Calculated properties

Task: estimate the vdW-DF2 result for a neutral Hf vacancy in Hf-Rh-Zn-Ga compound HfRh₄Zn₂Ga (P4/mmm, no. 123) (32 atoms/cell).
Answer: density of states N(E) averaged over approximately E_F ± 0.4 eV 0.396 states/eV per atom

Task: estimate the HSE03 result for a (10-10)-oriented hexagonal close-packed barium surface (11.3-Å-thick slab).
Answer: density of states N(E) averaged over approximately E_F ± 0.2 eV 1.461 states/eV per atom

Q: What does DFT-PBEsol give for the La-Pd-Zn compound La₂Pd₃Zn₆ (P-62m, no. 189)?
A: The density of states N(E) averaged over approximately E_F ± 0.4 eV is 0.494 states/eV per atom, the Hill-averaged shear modulus G_H is 20.30 GPa, the modulus of elasticity (Hill average) is 56.43 GPa, the C11 is 115.2 GPa, the C12 is 71.87 GPa and the C13 is 71.38 GPa.

Task: estimate the r2SCAN+D3(BJ) result for SnZnTe2 (P63mc).
Answer: length of lattice vector a 4.254 Å, cell length c 16.91 Å, density ρ 5.505 g/cm³, mean nearest-neighbor separation 2.699 Å and mean layer spacing 8.454 Å

Task: estimate the DFT-HSE06 result for Si substituting for As in La6As2P3Se (P-1) (1 in 6).
Answer: density of states N(E) averaged over approximately E_F ± 0.4 eV 0.153 states/eV per atom

Task: estimate the DFT-HSE06 result for Ba₃Sc₂BiO₉ (barium scandium bismuth oxide) (P-3m1, no. 164).
Answer: density of states N(E) averaged over approximately E_F ± 0.4 eV 0.472 states/eV per atom

Q: What does optPBE-vdW give for the (11-20) surface of AgCu3Al2 (P3m1) (8.2 Å film)?
A: The density of states N(E) averaged over approximately E_F ± 0.2 eV is 0.326 states/eV per atom.

Q: What does DFT-r2SCAN give for Mn₃FeBC₃ (Pm, no. 6)?
A: The density ρ is 6.352 g/cm³, the mean nearest-neighbor separation is 1.870 Å, the length of lattice vector a is 4.021 Å, the lattice parameter b is 2.812 Å, the cell length c is 6.342 Å and the β (conventional cell) is 102.8 deg.

Task: estimate the DFT-r2SCAN result for La₆Ga₂NO (Fm-3m, no. 225).
Answer: length of lattice vector a 10.07 Å

Q: What does WC give for the Co-Pt compound CoPt₇ (Fm-3m, no. 225)?
A: The density of states N(E) averaged over approximately E_F ± 0.4 eV is 1.408 states/eV per atom, the spin polarisation in the vicinity of the Fermi level is -28.89 % and the maximum local spin moment is 2.114 μB.

Task: estimate the DFT-r2SCAN result for a neutral Cu vacancy (12-fold site) in Zr-Cu compound ZrCu₅ (P6/mmm, no. 191) (36 atoms/cell).
Answer: density of states N(E) averaged over approximately E_F ± 0.4 eV 0.681 states/eV per atom

Q: What does DFT-r2SCAN give for Co substituting for Mo in Mo-Ni compound MoNi₃ (P6₃/mmc, no. 194) (1 out of 6) (remark: doubtful)?
A: The net spin magnetic moment per cell is 2.682 μB.